Q: What does DFT (r2SCAN) give for an O atom (neighbours Zn at 1.99 Å (which has 4 O), In at 2.04 Å (4 O), In at 2.10 Å (5 O); 2.31 Å from the defect) at an O vacancy (charge +2; the missing O was bonded to 2 In, 1 Ga and 1 Zn; nearest metals In at 2.3 Å, Zn at 2.4 Å, In at 2.4 Å, Ga at 2.7 Å and Zn at 3.2 Å) in non-crystalline InGaZnO4 formed by cooling at 3 kelvin per picosecond (remark: not checked against measurements; a learned potential made the glass; without the cell's charged background, about 0.2 eV higher per unit of positive charge; with the core hole its sign may differ)?
A: The O 1s BE shift (initial state only) vs. mean O BE of the defect-free film is 0.55 eV and the initial-state ΔBE(O 1s) vs. the same atom without the defect is 0.79 eV.